DFT results

r2SCAN+rVV10 gives silver atom replacing molybdenum in a free-standing 2H-MoSe2 monolayer a lowest-energy charge state for a mid-gap Fermi level of 0.00 e.

r2SCAN+rVV10 predicts that Ta on Mo's site in free-standing monolayer MoS2 (2H) under 2% biaxial compression has a lowest-energy charge state for a mid-gap Fermi level of -1 e.

rev-vdW-DF2 gives Si on Ge's site in free-standing monolayer GeS (puckered) a lowest-energy charge state for a mid-gap Fermi level of 0.00 e.

rev-vdW-DF2 predicts that vanadium on Ti's site in free-standing monolayer TiS3 has a lowest-energy charge state for a mid-gap Fermi level of 0.00 e.

r2SCAN+rVV10 predicts that Nb on N's site in free-standing monolayer h-BN has a lowest-energy charge state for a mid-gap Fermi level of 0.00 e.

dielectric-dependent range-separated hybrid r2SCAN predicts that an adatom of Zr on free-standing monolayer ZrNCl (β) (remark: a further charge may be stable) has a lowest-energy charge state for a mid-gap Fermi level of 2 e, a stable charge state, max. of 2 e and a lowest thermodynamically stable charge state of 0.00 e.

r2SCAN+rVV10 predicts that Hf substituting for Pt in free-standing monolayer 1T-PtSe2 has a lowest-energy charge state for a mid-gap Fermi level of 0.00 e.

rev-vdW-DF2 predicts that an adatom of Ni on the S face on free-standing monolayer WSSe (Janus 2H) has a lowest-energy charge state for a mid-gap Fermi level of 0.00 e.

DFT-HSE06 gives zinc atom replacing selenium in a free-standing 2H-WSe2 monolayer a lowest-energy charge state for a mid-gap Fermi level of 0.00 e, a stable charge state, max. of 1 e and a lowest thermodynamically stable charge state of -1 e.

dielectric-dependent range-separated hybrid r2SCAN gives WS2 (2H, freestanding monolayer, 2% biaxial compression) with Ti in place of one W atom a lowest-energy charge state for a mid-gap Fermi level of -1 e, a stable charge state, max. of 1 e and a lowest thermodynamically stable charge state of -2 e.

dielectric-dependent range-separated hybrid r2SCAN gives As on Se's site in free-standing monolayer PdSe2 (pentagonal) a lowest-energy charge state for a mid-gap Fermi level of 0.00 e, a stable charge state, max. of 1 e and a lowest thermodynamically stable charge state of -1 e.

DFT-HSE06 predicts that substitutional Hf on the Mo site with an adjacent H adatom in freestanding single-layer 2H-MoTe2 has a lowest-energy charge state for a mid-gap Fermi level of -1 e, a stable charge state, max. of 0.00 e and a lowest thermodynamically stable charge state of -1 e.